Simulation summary

(11-20) AsGa3P2 surface (P3m1), 7.7 Å thick film | MS2 | IP 5.43 eV
In4SbP3 (P-43m) | rev-vdW-DF2 | theoretical gap between the highest occupied and lowest unoccupied levels 0.000 eV